Simulation summary

Task: estimate the r²SCAN result for a Ge substitutional on Si (site 4 of 4) in IrPt2PdSi4 [Pm, no. 6] (25% Ge doping).
Answer: average DOS within approximately ±0.4 eV of the Fermi level 0.230 states/eV per atom

Task: estimate the r²SCAN result for the (110) surface of CuGeNO [Pmc21, no. 26] (d_slab = 8.4 Å).
Answer: calculated band gap 0.00 eV

Task: estimate the r²SCAN result for RbAgHgSe2 [I-4m2, no. 119].
Answer: incompressibility 27 GPa

Task: estimate the r²SCAN result for the (001) surface of Ti3V2N4 [C2/m] (6.2 Å film).
Answer: work function 3.82 eV

Task: estimate the SevenNet-l3i5 (machine-learned potential) result for the (110) surface of Ba3MgAg2 [P4/mmm, no. 123] (d_slab = 11.4 Å).
Answer: E_surf 0.24 J/m2

Q: What does HSE03 give for the (010) surface of HfZr4CN4 [Imm2, no. 44] (d_slab = 4.6 Å)?
A: The calculated band gap is 0.00 eV.

Task: estimate the AM05 result for a neutral missing Sn atom (4-fold site) in Ca2Pt4ZnSn3 [P-4m2, no. 115] (relative to the pure elements, supercell of 30 atoms) (remark: doubtful: it includes the strain energy of another functional's geometry).
Answer: defect formation enthalpy ΔHf 2.44 eV

Q: What does rVV10 give for B2 RhAl [Pm-3m, no. 221]?
A: The average DOS within approximately ±0.4 eV of the Fermi level is 0.357 states/eV per atom.

Task: estimate the LDA result for Ga substituting for Sb in AmSb [R-3m] (1 in 14).
Answer: ΔE_sub 1.82 eV

Task: estimate the r²SCAN result for a S substitutional on Cl in LiAgCl2 [I-42d, no. 122] (1 of 16 replaced).
Answer: ΔE_sub 2.29 eV

Task: estimate the MACE-MPA-0 (machine-learned potential) result for Sb substituting for Te (site 5 of 6) in MgZn5Te6 [P3m1] (1 in 18).
Answer: ΔE_sub 1.37 eV

Task: estimate the rev-vdW-DF2 result for a Zr substitutional on Hf (14-fold site) in Hf5Fe2Au [I4/mcm, no. 140] (1 of 20 replaced).
Answer: average DOS within approximately ±0.4 eV of the Fermi level 0.884 states/eV per atom